r2SCAN meta-GGA gives an In atom (bonded to 5 O; 3.29 Å from the defect) at interstitial H (charge -1; as H on metal; nearest metals Ga at 1.7 Å, Ga at 1.8 Å, Ga at 2.7 Å, Ga at 3.2 Å and Ga at 3.2 Å) in a-InGaO (In:Ga = 1:5) (remark: not checked against measurements; a learned potential made the glass; usually not the lowest form at this charge; without the cell's charged background, about 0.2 eV higher per unit of positive charge; with the core hole its sign may differ) an In 1s binding energy shift in the initial-state approximation, relative to the In mean in the pristine film of 0.54 eV and an initial-state indium 1s core-electron binding energy minus that of the same atom without the defect of -0.13 eV. ωB97X-D3(BJ) predicts that the gas-phase protonolysis TS for SiCl2(OH)2 + H2O → SiCl(OH)3 + HCl (S = 0 pathway) has a d(Si–Cl) of the breaking bond of 2.52 Å, a Si–Cl Mayer BO (bond being broken) of 0.56, a d(H–O) of the breaking bond of 1.00 Å, a H–O Mayer BO (bond being broken) of 0.81, a r(Si–O) for the bond being formed of 1.83 Å and a Mayer bond index for the forming Si-O bond of 0.74. harmonic transition-state theory on RPBE//rev-vdW-DF2 predicts that the reaction HCHO* → CH2* + O* on Ir(111) precovered with 2.9 CH2CHCH2 per nm² (1.03 nm² cell) (remark: any barrier to entering the layer is left out) has a base-10 logarithm of the reaction probability per incident gas molecule at 300 °C, if not blocked by the layer of -14.6. r2SCAN meta-GGA predicts that an O atom (bonded to 3 Ga; 2.80 Å from the defect) at interstitial H (charge -1; as H on metal; nearest metals Ga at 1.6 Å, Ga at 1.8 Å, Ga at 2.8 Å, Ga at 2.8 Å and Ga at 3.0 Å) in Ga2O3 with an amorphous structure (remark: not checked against measurements; a learned potential made the glass; usually not the lowest form at this charge; includes a lasting rearrangement of the glass; without the cell's charged background, about 0.2 eV higher per unit of positive charge; with the core hole its sign may differ) has an O 1s binding energy shift in the initial-state approximation, relative to the O mean in the pristine film of 0.57 eV and an initial-state oxygen 1s core-electron binding energy minus that of the same atom without the defect of 0.08 eV. HSE06 hybrid DFT predicts that an O interstitial near the Al2O3/GaN(0001) interface (3.8 Å into the amorphous Al2O3 from interface 1, the Ga face, (0001), of GaN against Al2O3, bonded to 2 Al + 1 Ga at charge 0, bonded to 2 Al + 1 Ga at charge -2) (remark: one site in one model; includes a wider rearrangement of the stack; the defect moves or rebonds away from this site; this method missed its lab check; includes rebonding) has a mass-weighted atomic displacement on charge capture or emission, ΔQ (0/-2) of 12.0 amu^½ Å. PBEsol on r2SCAN geometries gives the recoil ejection of Mg from the surface of fluorinated MgO(111), with 13.1 bridging F per nm² (kick along the outward normal to the Mg atom, which has 3 Mg-O and 3 Mg-F bonds to the surface and lies 0.96 Å below the highest atom, 0.91 nm² cell at 0 K) (remark: not checked against measurements) a vertical dissociation energy for removing a neutral magnesium atom at fixed geometry of 11.94 eV. r2SCAN meta-GGA gives Ca on Dy's site in Dy2O3 (space group Ia-3) (on the 8a site with 6 O neighbours at a mean 2.28 Å) an unpaired electron count excluding 4f shells at charge +1 of 0.0. HSE06-D3(BJ)//r2SCAN+rVV10 gives the etch step (*N)2(*NH)Si(NH2) + HF(g) + HF(g) → (*N)2SiF(NH2)···*NH2 + HF(g) (HF adding across the Si-N back bond (to *NH), with a second HF as the proton's relay) on amorphous Si3N4 surface terminated with 4.3 NH2 and 4.3 NH per nm² (reacting Si with initial Si–N 1.71, 1.71, 1.81, 1.85 Å, 1.16 nm² supercell) (remark: r2SCAN+rVV10 missed its lab check on barriers; a higher saddle may lie on the way; its edge-sharing tetrahedra may be unusually reactive; one patch of a glass that a learned potential made; one site of one small amorphous model; other bonds change too; the saddle covers only a later part of the step; the saddle covers only part of the step; the surface is metastable, as it has a lower form) an activation energy of the reverse reaction starting from the adsorbed products of 2.49 eV. r2SCAN meta-GGA predicts that the recoil ejection of CuH from the surface of initially bare Cu(111), then modified (added H: 1.5 per nm²) (kick along the outward normal to the group CuH as a whole with ligands that it shared with its neighbours, which has 9 Cu-Cu and 2 H-Cu bonds to the surface and whose Cu lies 0.96 Å below the highest atom, 0.66 nm² cell at 0 K) (remark: this method missed its lab check on differences between elements' cohesive energies) has a frozen-geometry removal energy E_rem of neutral CuH of 4.83 eV. r2SCAN meta-GGA predicts that W-site Pt in amorphous W36Si14N50 (arithmetic mean over sites) (remark: not checked against measurements; a learned potential made the glass; the glass settled further at some sites) has a substitution energy with bulk Pt and bulk W as reference states of 0.17 eV. PBEsol on r2SCAN geometries gives a Ru dopant on a Si site in ZrSi2 (space group #63) (most favorable crystallographically distinct site, rich conditions limited only by the pure elements or spontaneous vacancies, no other intermetallics or compounds included) (remark: not checked against measurements) a Ru impurity formation energy in the Zr-rich limit, referenced to bulk Ru of -0.22 eV and a Ru impurity formation energy in the Si-rich limit, referenced to bulk Ru of 0.92 eV. r2SCAN meta-GGA gives Be on Al's site next to Li on Al's site in wurtzite AlN (space group P63mc) (in its lowest form at each charge) (remark: the spin is unsure; not checked against measurements) a lowest eigenvalue of the elastic dipole tensor in charge state 0 (positive for lattice expansion) of -1.7 eV, a P_2 (q = 0), elastic dipole tensor eigenvalue with P_1 ≤ P_2 ≤ P_3 (positive for expansion) of -0.4 eV and a maximum eigenvalue of the elastic dipole tensor P_ij for q = 0 (positive = expansive) of 1.4 eV. r2SCAN meta-GGA gives In interstitial near the interface of noncrystalline SiO2 on noncrystalline InGaZnO4 (model 2) (0.6 Å from interface 1 in a-SiO2, bonded to 6 O for q = +3 and to 6 O for q = +1) (remark: one site in one model; includes a wider rearrangement of the stack; not converged with the cell's size; the same calculation in HSE06 missed its lab check) an effective correlation energy U_eff at charge state +2 of -1.33 eV. HSE06 hybrid DFT gives an O vacancy with added 2 F near the interface of amorphous HfO2 on amorphous SiO2 (5.5 Å into the amorphous SiO2 from interface 1) (remark: one site in one model; not checked against measurements) a binding energy (positive if bound) relative to 2 separate atoms of interstitial F 4.8 Å into the amorphous SiO2, Fermi level at the VBM of amorphous HfO2 of 7.68 eV, a F binding energy, positive when bound, referenced to 2 separate F_i 4.8 Å into a-SiO2, E_F at mid-gap of a-HfO2 of 4.91 eV and a binding energy relative to 2 separated F interstitials 4.8 Å deep in amorphous SiO2 (positive for binding), with the Fermi level at the a-HfO2 CBM of -0.64 eV. LC-ωPBE-D3(BJ)/SMD//B3LYP-D4 gives the aqueous oxidation of the Si-H bond of SiH(CH3)2-H (a cluster model of hydrogen-rich SiC or SiCO) by H2O2 (one-step oxidation, [etchant] = 1 M, 3 extra explicit H2O) (remark: this method missed its lab check) a Gibbs free energy barrier at 25 °C (largest rise from the reactants or any preceding minimum) of 166.1 kJ/mol and a lg(k/s⁻¹) per bond from Eyring theory at 25 °C and c(etchant) = 1 mol/L of -16.3. rev-vdW-DF2//r2SCAN+rVV10 gives the reaction O-H* + TiCl4 → O-TiCl3* + HCl (first ligand exchange) on TiN(111) surface with every next-layer N site taken by O and H bound to one O in three (0.93 nm² supercell) (remark: not checked against measurements; a structure isn't fully relaxed) an energy change on going from the separated reactants to the separated products of -0.20 eV and a desorption energy of the volatile product of 0.38 eV.